First-principles data

formula & case & method & remark & result \\
\hline
the gas-phase dissociative electron attachment e⁻ + GeEt4 → GeEt3 + C2H5⁻ & - & CCSD(T)//ωB97X-D3(BJ) & not checked against measurements & thermodynamic threshold (T = 0 K) 3.57 eV \\
amorphous In-Ga-O with In:Ga = 1:1 & In atom (bonded to 5 O; to 4 O without the defect; 2.58 Å from the defect) at interstitial H (charge +1; as a hydroxyl; nearest metals In at 2.6 Å, In at 2.6 Å, In at 3.0 Å, In at 3.4 Å and In at 3.4 Å) & LAK on r²SCAN geometries & such values missed their lab check, which had only other elements; a learned potential made the glass & C_Q(¹¹⁵In) -329 MHz \\